Crystal; Case; Functional; Remark; Site-averaged absolute value of C_Q for ⁷¹Ga (all Ga sites) [MHz]; ⁷¹Ga QCC C_Q (mean magnitude over the 12 atoms with oxygen coordination number 4) [MHz]; ⁷¹Ga QCC C_Q (mean magnitude over the 6 atoms with oxygen coordination number 5) [MHz]
amorphous InGaO_x (In/Ga = 3/1); 18 Ga atoms, melt-quench model no. 2, without defects; r²SCAN with semicore states; "such values missed their lab check; a learned potential made the glass"; 16.7; 17.8; 14.5